formula & symmetry & functional & calculated band gap [eV] \\
\hline
K3AgCd2Cl9 & P-3m1 & r2SCAN+rVV10 & 0.00 \\